rhombohedral BiFeO3 [R3c], Pt substituting for Fe, 1 in 8; r2SCAN+rVV10; cell spin magnetic moment: 4 Bohr magnetons; largest single-site spin moment (m_max): 3.874 Bohr magnetons